{"compound": "amorphous In-Ga-Zn-O (In:Ga:Zn = 5:1:6)", "system": "Zn atom (neighbours O at 1.87, 1.91 and 2.07 Å; nearest metal Ga at 2.79 Å; 1.74 Å from the defect) at an O vacancy (charge +1; the missing O was bonded to 1 In, 1 Ga and 1 Zn; nearest metals Zn at 1.7 Å, Ga at 1.9 Å, In at 2.7 Å, Zn at 3.3 Å and Zn at 3.3 Å)", "method": "LAK on r²SCAN geometries", "remark": "not checked against measurements; a learned potential made the glass; it may ionize in a larger cell; the isotropic part lacks core polarization; this form is never the stable one in HSE06", "⁶⁷Zn isotropic hyperfine parameter A_iso [MHz]": 118, "⁶⁷Zn hyperfine principal value (smallest in magnitude) [MHz]": 107, "zinc-67 principal hyperfine parameter A of intermediate magnitude [MHz]": 111, "principal ⁶⁷Zn HFCC (largest in magnitude) [MHz]": 137}
{"compound": "initially bare AlN(10-10), after adsorbing 6.5 HF per nm²", "system": "reaction HF(g) → HF(surface, split or whole), 0.93 nm² cell", "method": "RPA@PBEsol//r²SCAN+rVV10", "remark": "not checked against measurements", "mean differential reaction energy over the range from zero to this coverage [eV]": -3.48}
{"compound": "SiI₂OC(CH₃)(CHC(CH₃)(O))* → SiIOC(CH₃)(CHC(CH₃)(O))* + I* on the Ru/Si-terminated (110) surface of CsCl-type RuSi", "method": "rev-vdW-DF2", "remark": "this method missed its lab check", "activation energy from the adsorbed reactant [eV]": 0.19}
{"compound": "amorphous Si3N4 with 4.3 NH2 and 4.3 NH per nm²", "system": "trichloro(cyclopentadienyl)hafnium adsorbed, 1.16 nm² cell, gas at 10 Pa", "method": "transition-state theory on rev-vdW-DF2//r²SCAN+rVV10", "remark": "not checked against measurements; one patch of a glass that a learned potential made; the slab has a lower form", "log10 of the equilibrium fractional coverage by the intact molecule at 250 °C, ignoring reactions": -4.6}
{"compound": "Ru_5/O-TiN(111) (full O layer on the next N sites)", "system": "lowest total energy among the structures sampled, no cluster-surface reaction", "method": "RPBE", "remark": "the same calculation in r2SCAN+rVV10 missed its lab check; an idealized termination", "island binding energy per atom with respect to well-separated adatoms (> 0 if bound) [eV]": 1.32, "detachment energy of one atom to an isolated adatom [eV]": 2.31, "energy per metal atom referenced to the bulk phase of the metal [eV]": 2.55, "per-atom atomization energy of the supported cluster, to free atoms and the bare surface [eV]": 3.42}
{"compound": "O-site C in free-standing BiOCl single layer", "method": "HSE", "remark": "such sites, shapes and spins missed their lab check", "net magnetic moment from spin at q = 0 [μ_B]": 0.0, "nearest-neighbor C–O distance in charge state 0 [Å]": 1.41, "Bader charge of C for the defect in charge state 0 [e]": -0.45, "net magnetic moment from spin at q = -1 [μ_B]": 1, "nearest-neighbor C–Bi distance in charge state -1 [Å]": 2.24, "Bader charge of C for the defect in charge state -1 [e]": -1.20}
{"compound": "amorphous In-Ga-Zn-O (In:Ga:Zn = 2:1:1)", "system": "Zn atom (bonded to 5 O at 1.88 to 2.27 Å), defect-free, melt-quenched sample 5", "method": "HSE06 on r²SCAN geometries", "remark": "such values missed their lab check; a learned potential made the glass", "QCC C_Q for Zn-67 [MHz]": -26.1}
{"compound": "the gas-phase reaction Zr(NMe2)3(NEtMe) → Zr(NHMe)(NMe2)3 + C2H4", "method": "r²SCAN-D4//PBE0-D3(BJ)", "remark": "not checked against measurements", "reaction enthalpy change, ΔH_rxn (298 K) [kJ/mol]": 93.3}
{"compound": "Pca2₁ Hf₀.₅Zr₀.₅O₂ with 3.12% Pb on cation sites, compensated by vacancies on 1.56% of O sites", "system": "zero external stress, single Zr₁₆Hf₁₅PbO₆₃ SQS cell, concerted ferroelectric switching by O migration across the cation layers via Pbcm", "method": "LDA", "remark": "not checked against measurements", "polarization reversal barrier [meV per formula unit]": 140.8, "energy of the polarization-reversed state with respect to the starting state, for a fixed dopant arrangement [meV per formula unit]": 0.8, "spontaneous polarisation along c, taken as half the switched charge [μC cm⁻²]": 65.1}
{"compound": "Si(001)-(2×1) with H on the surrounding sites and one P atom in the nearest non-bonded equivalent top-layer site", "system": "reaction Cl* + H* → HCl(g) (recombinative desorption) at neighbouring atoms of two dimers in one row (Si-Cl and Si-H), no H on P, 2.36 nm² surface cell", "method": "transition-state theory on r²SCAN+rVV10", "remark": "this method missed its lab check on barriers; a lower path may exist; the products lie above the transition state", "log10 k (k in s⁻¹) at 400 °C": -8.1, "log10 k (k in s⁻¹) at 600 °C": -3.0, "log10 k (k in s⁻¹) at 800 °C": 0.1, "log10 k (k in s⁻¹) at 1000 °C": 2.3}
{"compound": "alpha-quartz SiO₂", "system": "defect pair of interstitial O and H at an interstitial site, total magnetic moment 0 μB for q = +1 and 1 μB for q = 0, metastable configuration at q = 0", "method": "r²SCAN", "remark": "this method missed its lab check", "charge-state transition level (0/1+) referenced to the VBM [eV]": 1.28, "charge-state transition level (0/1+) under the CBM [eV]": 5.33}
{"compound": "bare (0001) face of ruthenium", "system": "reaction MeSH → SMe* + H* (by S-H scission; MeSH = methanethiol), in-plane cell area 1.01 nm², pressure of the gas 10 Pa", "method": "transition-state theory on optB88-vdW//r²SCAN+rVV10", "remark": "r2SCAN+rVV10 missed its lab check on sticking probabilities", "log10 of the net turnover frequency in s⁻¹ at 150 °C, neglecting competing reactions": 4.6, "log10 of the net turnover frequency in s⁻¹ at 250 °C, neglecting competing reactions": 4.5, "log10 of the net turnover frequency in s⁻¹ at 350 °C, neglecting competing reactions": 4.5, "log10 of the net turnover frequency in s⁻¹ at 450 °C, neglecting competing reactions": 4.5}
{"compound": "substitutional Mg on Ru sites at the Σ3 (112)[11̄0] STGB in CsCl-structured RuAl", "system": "boundary loaded with 1.15 solute atoms per nm²", "method": "r²SCAN", "closest Mg-Ru approach [Å]": 2.59, "closest Mg-Al approach [Å]": 2.65, "q_Bader(Mg solute) [e]": 1.58, "expansion normal to the boundary relative to the clean boundary [Å]": 0.03}
{"compound": "bare (110) face of tungsten", "system": "reaction Mo(PhEt)2 → C16H19Mo* + H* (by C-H scission; Mo(PhEt)2 = bis(ethylbenzene)molybdenum) at a full inhibitor layer of 3-hexyne (bound by hexyne → C6H9* + ½ H2; 3.4 per nm²), in-plane cell area 1.48 nm², pressure of the gas 10 Pa", "method": "transition-state theory on r²SCAN+rVV10", "remark": "not checked against measurements; a structure isn't fully relaxed; assumes that the H is carried off; with estimated vibrations", "log10 of the net turnover frequency in s⁻¹ at 150 °C, neglecting competing reactions": -13.4, "log10 of the net turnover frequency in s⁻¹ at 250 °C, neglecting competing reactions": -11.4, "log10 of the net turnover frequency in s⁻¹ at 350 °C, neglecting competing reactions": -10.0}
{"compound": "vitreous Al₂O₃", "system": "reaction Al-O + H2 → Al-H + H-O of one molecule with one Al-O bond, single typical site: bond length 1.79 Å, Al under attack with 5 O neighbors, departing O with 3 Al neighbors and angles to the bond of 121° and 129°", "method": "transition-state theory on r²SCAN+rVV10", "remark": "not checked against measurements; a learned potential made the glass; may be several orders of magnitude too high; the search is unsure in glasses with a metal; includes the molecule's move from another atom, where it may react more easily; rough, as the saddle's unstable mode wasn't resolved; the attacked bond doesn't fully break; a higher saddle may lie on the way; no tunnelling or back reaction", "log10 of the first-order rate constant in s⁻¹ at 25 °C for a molecule adjacent to the bond": -15.5}
{"compound": "reaction Rh(MeCp)(chd)* → Rh(MeCp)* + chd* on Rh(211)", "system": "chd: 1,3-cyclohexadiene", "method": "optB88-vdW//rev-vdW-DF2", "remark": "the same calculation in rev-vdW-DF2 missed its lab check; DFT didn't follow the whole path", "activation energy from the adsorbed reactant [eV]": 0.06, "E_TS relative to the gas-phase reactant [eV]": -3.01}
{"compound": "amorphous HfO2 with 6.7 OH per nm²", "system": "reaction HfCl4 → HfCl3* + Cl* at a full inhibitor layer of ethanol (bound by EtOH + OH* → C2H5O* + H2O; 5.9 per nm²), less one molecule per cell,, 1.19 nm² cell, gas at 10 Pa", "method": "transition-state theory on rev-vdW-DF2//r²SCAN+rVV10", "remark": "not checked against measurements; one patch of a glass that a learned potential made; the top may be a constrained point on the way into the layer; with estimated vibrations", "log10 of the forward rate constant from the adsorbed state (s⁻¹) at 250 °C": 10.2}
{"compound": "single Pd adatom on substrate-free graphene with a Stone-Wales defect", "method": "RPBE on r²SCAN+rVV10 geometries", "remark": "not checked against measurements; the highest hop lies on one face, not in the crossing; assumes that the spin changes freely", "barrier to cross the sheet from its landing position [eV]": 4.98}
{"compound": "D03 LaMg₃", "system": "r2SCAN-optimized geometry", "method": "GGA-PBEsol", "mean Fermi velocity v_F [×10⁵ m/s]": 5.54}
{"compound": "m-Hf₀.₅Zr₀.₅O₂ (1̄11) slab in vacuum (P21/c, 6 cation layers)", "system": "Hf and Zr in alternate planes, bare, doped with 2 La for Hf and 1 O vacancy per 44 Å² cell, dopants in the outermost cation layer", "method": "r²SCAN on r²SCAN+rVV10 geometries", "remark": "the same calculation in r2SCAN+rVV10 missed its lab check", "segregation energy E_seg relative to the centre of the film (negative if favourable) [eV per La]": -1.504}
{"compound": "porous organosilicate glass (SiCOH) with two methyl groups to three Si (modelled as Si27C18O45H54)", "system": "reaction Si-CH3 + NH3 → Si-NH2 + CH4 of one molecule with one Si-CH3 bond, at one 1.84 Å bond picked for a low transition state, with the attacked Si bonded to 3 O and 1 C, and the leaving C to 3 H and 1 Si at angles of 109°, 112° and 112° to the bond, at the transition state", "method": "r²SCAN+rVV10", "remark": "the glass is a bond-switching model", "imaginary wavenumber ν̃‡ with the spectator glass atoms fixed [cm⁻¹]": 1212, "Si···C separation of the attacked centre and the leaving atom [Å]": 2.35, "Si–N_mol distance at the attacked Si [Å]": 1.83, "separation between the incoming molecule's N and the transferred H [Å]": 1.19, "C(leaving)–H(transferred) distance [Å]": 1.53}
{"compound": "anatase TiO2 with 1 In for Ti and 1 Sb for Ti in 8 formula units", "system": "lowest arrangement found, stress-free, space group P1, the ideal anatase cell's axes a ≤ b", "method": "GGA-PBEsol", "remark": "not checked against measurements", "a [Å]": 3.810, "b [Å]": 3.829, "cell length c [Å]": 9.879, "V/f.u. [Å^3]": 36.02, "maximum deviation of the cell angles from 90° [°]": 0.1}
{"compound": "gaseous VH2", "system": "name: vanadium dihydride", "method": "ωB97M-V//ωB97X-D3(BJ)", "remark": "not checked against measurements", "adiabatic ionisation potential (AIP) for forming the rearranged cation [eV]": 6.82, "VEA [eV]": 0.58, "adiabatic electron affinity (AEA) [eV]": 0.70, "anion vertical detachment energy [eV]": 1.00}
{"compound": "gaseous Sn(CF3)4", "method": "PBE0-D3(BJ)", "r(Sn-C) between the central atom and the ligand [Å]": 2.208, "central Sn atomic charge from intrinsic atomic orbitals [e]": 0.91, "Q_Bader of the central Sn [e]": 1.59}
{"compound": "Ta(110) with one Ta atom 4.6 Å below the surface replaced by N", "system": "N shifts off the site during geometry optimization", "method": "BEEF-vdW on rescaled rev-vdW-DF2 geometries", "remark": "the same calculation in rev-vdW-DF2 missed its lab check on pure metals", "substitution energy of N for Ta (N referenced to gas-phase NH₃ minus 3/2 H₂, Ta to solid Ta) [eV]": 1.01}
{"compound": "bare Cu(111)", "system": "ordered monolayer of the thiol C12H26S (R-SH → RS* + ½ H2, R = dodecyl), 3.64 molecules per nm², 1 per cell", "method": "optB88-vdW on rev-vdW-DF2 geometries", "remark": "not checked against measurements; without the metal adatoms that real thiolates bind", "per-molecule reaction energy ΔE_r (from the uncoated surface and gaseous reactant, ΔE_r < 0 favorable) [eV]": -2.45}
{"compound": "H-Si(100) (2×1, singly terminated dimer atoms) relative to a-SiO₂ at a surface OH coverage of 4.1 nm⁻²", "system": "initial uptake of SiCl4 with no inhibitor, precursor partial pressure 10 Pa", "method": "transition-state theory on optB88-vdW//r²SCAN+rVV10 (no better than guessing on published processes)", "remark": "r2SCAN+rVV10 missed its lab check on sticking probabilities; first steps on ideal surfaces, not a film's selectivity; one patch of a glass that a learned potential made; the limits are for a further step that takes 1 s or no time; the reference surface relaxed to a lower form; the slab has a lower form; this approach missed its lab check on selectivity; uptake on H-terminated Si may be too high", "lower bound on log10 of the ratio of the uptake rate on H-terminated Si to that on SiO₂ at 400 °C": -6.4, "lower bound on log10 of the ratio of the uptake rate on H-terminated Si to that on SiO₂ at 500 °C": -5.4, "lower bound on log10 of the ratio of the uptake rate on H-terminated Si to that on SiO₂ at 600 °C": -4.7, "upper bound on log10 of the ratio of the uptake rate on H-terminated Si to that on SiO₂ at 400 °C": -4.3, "upper bound on log10 of the ratio of the uptake rate on H-terminated Si to that on SiO₂ at 500 °C": -3.7, "upper bound on log10 of the ratio of the uptake rate on H-terminated Si to that on SiO₂ at 600 °C": -3.1}
{"compound": "Cl on the Al sublattice at the metastable structure of the Σ5 (310)[001] symmetric tilt boundary in θ-CuAl₂", "system": "solute coverage of one atom per 0.91 nm²", "method": "RPBE", "remark": "not checked against measurements; a lower structure may exist", "Rice-Wang change in cleavage work per impurity atom (negative when embrittling), impurity at its minimum-energy site on either cleaved surface [eV]": -1.67}
{"compound": "Te-doped polar orthorhombic ZrO₂ (Pca2₁) with Te on 3.12% of cation sites", "system": "0 GPa, Zr₃₁TeO₆₄ quasirandom supercell, single configuration, single domain, 1-axis on the long axis, 3-axis on the polarization vector as defined from cubic fluorite", "method": "HSE", "remark": "not checked against measurements", "piezoelectric coefficient d33 [pm/V]": -1.2, "piezoelectric coefficient d31 [pm/V]": -4.4, "piezoelectric coefficient d32 [pm/V]": -2.2, "piezoelectric coefficient d15 [pm/V]": -3.8, "piezoelectric coefficient d24 [pm/V]": 7.2, "d33,f (clamped film, along c) [pm/V]": -3.13}
{"compound": "gaseous AlCl3(NMe3)", "system": "name: trichloro(trimethylamine)aluminium", "method": "ωB97M-V without VV10//ωB97X-D3(BJ)", "dipole moment [D]": 6.66}
{"compound": "Sr₄Zr₃O₁₀ member of the Ruddlesden-Popper homologous series", "system": "zero applied stress", "method": "HSE06 on r²SCAN+rVV10 geometries", "remark": "not checked against measurements; the Ruddlesden-Popper cell can't hold tilts that may lower it", "energy relative to 3 perovskite SrZrO3 + 1 rock-salt SrO [meV per formula unit]": 61.9}
{"compound": "Al(CH₃)₃(ads) on NiAl(110) (Al/Ni-terminated, precovered with Cp at 3.7 × 10¹⁴ cm⁻²)", "system": "surface cell area 1.64 nm²", "method": "optB88-vdW//rev-vdW-DF2", "remark": "the same calculation in rev-vdW-DF2 missed its lab check on clean surfaces; it may split as it lands; the clean surface's cell may differ in width; it binds differently on the clean surface", "E_ads − E_ads(clean surface), positive if weaker [eV]": 0.10}